Simulation summary

Q: What does r2SCAN give for a (100)-oriented surface of Mn6Mo5Si8 [Pnma] (remark: on (100), nearest to Mo)?
A: The barrier to splitting gaseous H2 in r2SCAN is 0.007 eV.